First-principles data

At the HISS level, Ti3Zr3Au2 (R32) (on the lattice of Ti3Nb3Au2) shows a mean density of states in a window of roughly ±0.2 eV centred on EF of 0.511 states/eV per atom.